{"compound": "tetragonal (P42/nmc) ZrO2 with Co on 9.38% of the cation sites and compensating vacancies on 4.69% of the O sites", "system": "stress-free, one quasi-random Zr29Co3O61 cell", "method": "DFT-r2SCAN", "remark": "the same calculation in r2SCAN+rVV10 missed its lab check", "energy relative to the polar orthorhombic Pca2_1 phase [meV per formula unit]": -31.9}
{"compound": "antipolar orthorhombic (Pbca) Hf0.5Zr0.5O2 with Nd on 12.5% of the cation sites and compensating vacancies on 3.12% of the O sites", "system": "stress-free, one quasi-random Hf14Zr14Nd4O62 cell", "method": "DFT-r2SCAN", "remark": "not checked against measurements", "energy relative to the polar orthorhombic Pca2_1 phase [meV per formula unit]": 0.5}
{"compound": "tetragonal (P42/nmc) ZrO2 with La on 12.5% of the cation sites, Ge on 6.25% of the cation sites and compensating vacancies on 3.12% of the O sites", "system": "stress-free, one quasi-random Zr26La4Ge2O62 cell", "method": "HSE06 on r2SCAN+rVV10 geometries", "remark": "the same calculation in r2SCAN+rVV10 missed its lab check; the polar phase is strongly distorted; a more distorted form of the stress-free polar phase is lower; the tetragonal cell is distorted, and is tetragonal only on average", "energy relative to the polar orthorhombic Pca2_1 phase [meV per formula unit]": -52.2}
{"compound": "(Lu, Ta):Hf0.5Zr0.5O2, antipolar orthorhombic Pbca, Lu/(all cations) = 6.25%, Ta/(all cations) = 6.25%", "system": "zero stress, one Hf14Zr14Lu2Ta2O64 special quasirandom structure (SQS)", "method": "DFT (LDA)", "remark": "not checked against measurements", "energy relative to the polar orthorhombic Pca2_1 phase [meV per formula unit]": -16.1}
{"compound": "silicon-doped HfO2, orthorhombic, space group Pbcn (No. 60), 3.12% cation-site doping", "system": "zero stress, one Hf31SiO64 special quasirandom structure (SQS)", "method": "r2SCAN+rVV10", "remark": "not checked against measurements", "energy relative to the polar orthorhombic Pca2_1 phase [meV per formula unit]": 44.1}
{"compound": "Mg-doped antipolar orthorhombic Pbca HfO2 with 9.38% Mg on the cation sites and 4.69% charge-compensating O vacancies on the O sites", "system": "zero stress, one Hf29Mg3O61 special quasirandom structure (SQS)", "method": "DFT (LDA)", "remark": "not checked against measurements", "energy relative to the polar orthorhombic Pca2_1 phase [meV per formula unit]": -14.0}
{"compound": "antipolar orthorhombic (Pbca) Hf0.5Zr0.5O2 with Al on 6.25% of the cation sites and compensating vacancies on 1.56% of the O sites", "system": "stress-free, one quasi-random Hf15Zr15Al2O63 cell", "method": "HSE06 on r2SCAN+rVV10 geometries", "remark": "not checked against measurements", "energy relative to the polar orthorhombic Pca2_1 phase [meV per formula unit]": 8.0}
{"compound": "layer-ordered Ce-doped m-HfO2 (P21/c, 12.5% of cations, consecutive cation planes filled in turn normal to the polar phase's a direction)", "system": "no applied stress or strain, modeled with a Hf28Ce4O64 cell", "method": "r2SCAN+rVV10", "remark": "not checked against measurements", "energy relative to the polar orthorhombic Pca2_1 phase [meV per formula unit]": -23.0}